DFT results

Q: What does DFT (r2SCAN) give for a Zn atom (bonded to 3 O; to 4 O without the defect; 3.00 Å from the defect) at interstitial H (charge -1; as a hydroxyl; nearest metals Zn at 2.4 Å, Ga at 2.6 Å, Zn at 2.6 Å, Ga at 2.6 Å and Zn at 3.0 Å) in amorphous gallium zinc oxide with an atomic Ga:Zn ratio of 1:2 (remark: such values missed their lab check; a learned potential made the glass; metals trap two of the electrons, and in HSE06 such forms are almost never as stable as charge +1)?
A: The ⁶⁷Zn quadrupole coupling constant (C_Q) is -19.9 MHz and the η_Q is 0.62.